{"formula": "bare (110) face of molybdenum", "case": "reaction Mo(C6H6)2 → C12H11Mo* + H* (by C-H scission) at a full inhibitor layer of acetic acid (bound by AcOH → C2H3O* + O* + ½ H2; 3.9 per nm²), less one molecule per cell,, surface cell area 1.54 nm², p = 10 Pa", "xc": "transition-state theory on optB88-vdW//r2SCAN+rVV10", "remark": "not checked against measurements; a spectator ligand has slipped on or left its metal; a structure isn't fully relaxed; an unconfirmed saddle; the inhibitors move aside, over an unknown barrier; with estimated vibrations", "log10 of the fraction of impinging molecules that react at 250 °C": 0.0}